When a surface O atom (bonded to Ga, and to Si of the adsorbate; 0.5 Å above the adsorbate-free surface's top heavy atom) beside the adsorbed product of the step O-Si(SiCl3)Cl2* + H2O → O-Si(SiCl3)Cl(OH)* + HCl (earlier: Si2Cl6 binds at O-H and loses Cl as HCl; SiCl3 = trichlorosilyl) on a-InGaZnO4 functionalized with OH at 6.9 groups/nm² (coverage 0.86 per nm²) is calculated with HSE06 ΔSCF on r2SCAN+rVV10 geometries (remark: its lab check passed, but had no case like this; one small patch, and a learned potential made the glass; the surface is metastable, as it has a lower form; the product may have lower forms), the BE(O 1s) relative to E_vac of the surface prior to adsorption (single-line experimental calibration) is 536.17 eV and the oxygen 1s core-electron binding energy shift (ΔCEBE) from the same level in the substrate is 1.63 eV.
We ran r2SCAN ΔSCF on r2SCAN+rVV10 geometries on an O atom (bonded to 3 Ru of the surface) of the adsorbed product of the step RuO4 → RuO3* + O* on clean (0001) surface of ruthenium (coverage 0.99 per nm²) (remark: its lab check passed, but had no case like this; the product may have lower forms) and found that its oxygen 1s electron binding energy below the Fermi level after calibration against a single experimental peak is 530.27 eV.
We ran HSE06 ΔSCF on r2SCAN+rVV10 geometries on a surface O atom (bonded to H and Zr, and to Si of the adsorbate; donating an H bond to Cl; 0.4 Å above the adsorbate-free surface's top heavy atom) beside reacted Si(nPr)Cl3 (split into C3H7Cl2Si (on O and Zr) and Cl (on Zr)) on hydroxyl-covered monoclinic ZrO2(-111) with a bridging OH density of 4.5 × 10¹⁴ cm⁻² (coverage 0.75 per nm²) (remark: its lab check passed, but had no case like this; other products may be lower) and found that its BE(O 1s) relative to E_vac of the surface prior to adsorption (single-line experimental calibration) is 537.13 eV and its oxygen 1s core-electron binding energy shift (ΔCEBE) from the same level in the substrate is 2.50 eV.
When an O atom (in C6H20Hf2N3O3; bonded to 2 Hf) of the adsorbed product of the step Hf-O-H* + Hf(NMe2)4 → Hf-O-Hf(NMe2)3* + HNMe2 (earlier: HfCl4 binds at O-H and loses Cl as HCl, then H2O replaces the grafted group's Cl with OH, releasing HCl (three times)) on α-cristobalite SiO2(101) with 4.9 single silanols per nm² (coverage 0.61 per nm²) is calculated with r2SCAN ΔSCF on r2SCAN+rVV10 geometries (remark: its lab check passed, but had no case like this; the product may have lower forms), the BE(O 1s) relative to E_vac of the surface prior to adsorption (single-line experimental calibration) is 535.52 eV, the oxygen 1s core-electron binding energy shift (ΔCEBE) from the same level in the substrate is -2.46 eV, the O 1s CLS in the initial-state approximation, relative to the substrate peak is -1.27 eV and the O 1s core-level shift from the substrate line (final-state part only) is -1.19 eV.
When an O atom (bonded to C, and to 2 Mo of the surface) of intact adsorbed benzaldehyde on Mo(110), with half a layer of O in threefold hollows (2×1) (coverage 0.89 per nm²) is calculated with r2SCAN ΔSCF on r2SCAN+rVV10 geometries (remark: its lab check passed, but had no case like this), the oxygen 1s electron binding energy below the Fermi level after calibration against a single experimental peak is 530.84 eV.
We ran r2SCAN ΔSCF on r2SCAN+rVV10 geometries on a surface O atom (bonded to 3 Al; 3.8 Å below the adsorbate-free surface's top heavy atom) beside reacted InMe3 (split into C2H6In (on O) and CH3 (on Al)) on a-Al2O3 functionalized with OH at 7.2 groups/nm² (coverage 0.90 per nm²) (remark: its lab check passed, but had no case like this; one small patch, and a learned potential made the glass; the surface is metastable, as it has a lower form; other products may be lower) and found that its BE(O 1s) relative to E_vac of the surface prior to adsorption (single-line experimental calibration) is 535.77 eV, its oxygen 1s core-electron binding energy shift (ΔCEBE) from the same level in the substrate is -0.26 eV, its O 1s CLS in the initial-state approximation, relative to the substrate peak is -0.18 eV and its O 1s core-level shift from the substrate line (final-state part only) is -0.08 eV.
When an O atom (bonded to C, and to Si of the surface) of intact adsorbed EtCOOH on unpassivated silicon (100) in the p(2×2) tilted-dimer structure (coverage 0.85 per nm²) is calculated with PBEsol ΔSCF on r2SCAN+rVV10 geometries, the BE(O 1s) relative to E_vac of the surface prior to adsorption (single-line experimental calibration) is 536.22 eV.
When the mean line of the regular O atoms inside the amorphous La2O3 in a stack of amorphous La2O3 on amorphous HfO2 is calculated with PBEsol ΔSCF on HSE06 geometries (remark: one small model of the interface), the O 1s core level to amorphous La2O3 VBM energy separation (calibrated to one measured peak) is 527.84 eV.
When an O atom (bonded to C, and to Si of the surface; O-C 1.36 Å, O-surface Si 1.71 Å) of intact adsorbed Mo(CO)6 on bare NiSi(010), in the setting Pnma, whose b is the shortest axis (coverage 0.89 per nm²) is calculated with r2SCAN ΔSCF on r2SCAN+rVV10 geometries (remark: its lab check passed, but had no case like this; the thin slab distorts; the surface is metastable, as it has a lower form; at best metastable, as a reacted form is lower; a bond of the surface opens), the oxygen 1s electron binding energy below the Fermi level after calibration against a single experimental peak is 531.41 eV.
We ran r2SCAN ΔSCF on r2SCAN+rVV10 geometries on a surface O atom (bonded to Hf, and to Zr of the adsorbate; accepting an H bond from N, accepting an H bond from O; level with the adsorbate-free surface's top heavy atom) beside reacted Zr(NMe2)4 (split into C6H18N3Zr (on Hf and O) and C2H7N (with H from the slab, with no bond to the surface)) on hydroxylated (-111) surface of monoclinic HfO2 with 2.3 terminal and 2.3 bridging OH groups per nm² (coverage 0.76 per nm²) (remark: its lab check passed, but had no case like this; other products may be lower) and found that its BE(O 1s) relative to E_vac of the surface prior to adsorption (single-line experimental calibration) is 534.94 eV, its oxygen 1s core-electron binding energy shift (ΔCEBE) from the same level in the substrate is -0.26 eV, its O 1s CLS in the initial-state approximation, relative to the substrate peak is -0.17 eV and its O 1s core-level shift from the substrate line (final-state part only) is -0.09 eV.
We ran PBEsol ΔSCF on r2SCAN+rVV10 geometries on an O atom (bonded to 2 H, and to Ru of the surface) of intact adsorbed H2O on bare (110) face of RuAl (coverage 1.00 per nm²) (remark: its lab check passed, but had no case like this) and found that its oxygen 1s electron binding energy below the Fermi level after calibration against a single experimental peak is 533.46 eV.
When a surface O atom (bonded to 3 Ti, and to Hf of the adsorbate; level with the adsorbate-free surface's top heavy atom; one of 3 alike) beside the adsorbed product of the step O-H* + HfCl4 → O-HfCl3* + HCl on O-terminated TiN(111) (1 ML of O on the sites of the next N layer, with H on one third of the O atoms) (coverage 1.08 per nm²) is calculated with PBEsol ΔSCF on r2SCAN+rVV10 geometries (remark: its lab check passed, but had no case like this; an idealized termination; the product may have lower forms), the oxygen 1s electron binding energy below the Fermi level after calibration against a single experimental peak is 530.78 eV.
We ran r2SCAN ΔSCF on the mean line of the regular O atoms 3 to 5.5 Å from the metal in the amorphous Al2O3 in a stack of W(110)/a-Al2O3/W(110) (remark: one small model of the interface; the stack has a lower, rebuilt form; the oxide's binding energies are probably too high) and found that its O 1s CEBE (zero at E_F, scale calibrated to one measured line) is 532.00 eV.
We ran HSE06 ΔSCF on r2SCAN+rVV10 geometries on an O atom (in ClMoO2; bonded to Mo) of the adsorbed product of the step MoO2Cl2 → MoO2Cl* + Cl* on bare anatase TiO2(101) (coverage 0.86 per nm²) (remark: its lab check passed, but had no case like this; the product may have lower forms) and found that its BE(O 1s) relative to E_vac of the surface prior to adsorption (single-line experimental calibration) is 536.97 eV and its oxygen 1s core-electron binding energy shift (ΔCEBE) from the same level in the substrate is 1.32 eV.
We ran r2SCAN ΔSCF on r2SCAN+rVV10 geometries on an O atom (bonded to Mo, and to Zn of the surface) of intact adsorbed MoO2Cl2 on hydroxyl-covered wurtzite-type ZnO(0001) bearing 5.6 bridge-bonded OH groups per square nanometer (coverage 0.92 per nm²) (remark: its lab check passed, but had no case like this; the slab has an unscreened polarization field; partly dissociated, with a bond stretched by over 18%; the slab's own field lowers the top's lines by roughly 0.2 eV against the substrate's; a bond of the surface opens) and found that its BE(O 1s) relative to E_vac of the surface prior to adsorption (single-line experimental calibration) is 533.91 eV, its oxygen 1s core-electron binding energy shift (ΔCEBE) from the same level in the substrate is 0.63 eV and its O 1s CLS in the initial-state approximation, relative to the substrate peak is 0.69 eV.